Calculated properties

- CsRbOsO4 (space group I-4), K substituting for Rb, 1 in 4: r2SCAN+D3(BJ) substitution energy 0.00 eV
- tin lead cadmium sulfide (Sn2PbCd2S5) (space group No. 12): PET-MAD-S 1.6+D3(BJ) (machine-learned potential) ΔEf -0.66 eV/atom
- Cu3NbS2Te2 (space group No. 35), phosphorus substitutional on sulfur (PS), substituted fraction x = 1/8: r2SCAN meta-GGA substitution energy 1.72 eV
- rubidium actinium lanthanum sulfide (Rb2AcLaS4) (space group No. 10), arsenic substitutional on sulfur (AsS) (next to 2 Ac, 1 La and 3 Rb), substituted fraction x = 1/16: DFT (PBEsol) substitution energy 3.38 eV
- Zr2Zn2GaAl, (11-20) film, about 8 Å thick: DFT (PBEsol) cell length a 6.408 Å, lattice parameter b 7.392 Å, avg. NN distance rNN 2.626 Å, separation of the outermost nuclei along the surface normal 6.745 Å
- nickel monosilicide (NiSi) (space group No. 59), (100) surface, 7.4 Å slab: r2SCAN meta-GGA near-Fermi-level density of states (DOS, window half-width ≈ 0.2 eV) 0.456 states/eV per atom
- ZrNb5Au2 (space group P-4m2): DFT (PBEsol) volume 17.7 Å3/atom
- Ca-Ag-Zn-Ga compound Ca2Ag4ZnGa3 (space group No. 21), indium substitutional on gallium (InGa) (4-fold site), substituted fraction x = 1/9: BEEF-vdW (remark: doubtful: it includes the strain energy of another functional's geometry) substitution energy 0.06 eV